Calculated properties

ordered In₀.₅Al₀.₅P₀.₅Sb₀.₅ in P4̄m2, No. 115, neutral indium on the antimony site, 32-atom supercell, referenced to the pure elements by MACE-MPA-0 (machine-learned potential) -> ΔE_f 1.1 eV
ordered Sn₀.₅Si₀.₃₇₅Ge₀.₁₂₅O₂ in Pmm2, No. 25 by LDA -> calculated E_gap 1.4 eV
Cs₂SnI₆ double perovskite, (111) facet, 13.9 Å thick film by PBE -> VBM depth below vacuum 5.7 eV [experimental value: Cs2SnI6 (Fm-3m): ionisation energy 5.92 eV (approximate value, X-ray photoelectron spectroscopy)]
rock-salt YSb, (001) facet, 15.3 Å thick film by revPBE (remark: doubtful: it includes the strain energy of another functional's geometry) -> surface energy σ 0.5 J/m^2
β-TaNO, (001) facet, 10.1 Å thick film by HSE06@PBE -> calculated E_gap 3.1 eV [experimental value: bulk TaNO (P21/c): band gap 2.5 eV]
BiSbSe2Te in C2/m, sheet, 2 layers by SevenNet-0+D3(BJ) (machine-learned potential) -> energy of cleavage 0.5 J/m^2
antifluorite Li2Se in Fm-3m, (111) surface, 10.3 Å film by PBEsol -> average nearest-neighbour interatomic distance 2.545 Å, film thickness (nucleus to nucleus) 8.252 Å, separation of the closest pair of atoms 2.517 Å
Ge₂Sc₂S₅ in P3̄m1, No. 164 by PBE (remark: doubtful: it includes the strain energy of another functional's geometry) -> ΔH_f -1.1 eV/atom